Calculated properties

| Formula | Space group | Functional | Volume [Å³/atom] |
|---|---|---|---|
| triclinic GeTa₂Te₆ | P1 | r2SCAN+rVV10 | 28 |